First-principles data

We ran r²SCAN+rVV10 on a 3-atom Sb cluster on α-cristobalite SiO2(101) with 2.4 OSiMe3 and 2.4 OH per nm² (lowest form found, unreacted with the surface) (remark: this method missed its lab check; may include a change of the surface itself; an atom lies within the surface) and found that its cohesive energy per atom of the adsorbed cluster, including its bonding to the surface, vs. free atoms (positive = bound) is 1.89 eV. When a Mn cluster of 3 atoms on the Si(111) surface, each top Si site bearing a single CH3 (lowest form found, unreacted with the surface) is calculated with DFT (PBEsol) (remark: the same calculation in r2SCAN+rVV10 missed its lab check; may include a change of the surface itself; rests on an intact structure that is metastable against reacting with the surface), the cohesive energy per atom of the adsorbed cluster, including its bonding to the surface, vs. free atoms (positive = bound) is 0.96 eV. When the Ni cluster of 5 atoms on β-Si3N4(10-10) carrying 4.5 NH2/nm² and 4.5 NH/nm² (lowest form found, unreacted with the surface) is calculated with rev-vdW-DF2 (remark: the same calculation in r2SCAN+rVV10 missed its lab check; an atom lies within the surface; rests on an intact structure that is metastable against reacting with the surface; the program warned about an electronic state), the cohesive energy per atom of the adsorbed cluster, including its bonding to the surface, vs. free atoms (positive = bound) is 3.15 eV.